Calculated properties

PBEsol ΔSCF on r2SCAN+rVV10 geometries run on bare Mo(110) slab, surface Mo atom (bonded to 10 Mo, and to 2 O and Ru of the adsorbate; 0.2 Å above the adsorbate-free surface's top heavy atom) beside reacted RuO4 (split into ORu (on Mo) and 3 × O (on Mo)), at a coverage of 0.89/nm² (remark: its lab check passed, but had no case like this; other products may be lower) finished: core-level Mo 3d5/2 binding energy (from the Fermi level, calibrated to one measured line) = 228.17 eV, core-level Mo 3d5/2 binding-energy shift (relative to the substrate's own line) = 0.27 eV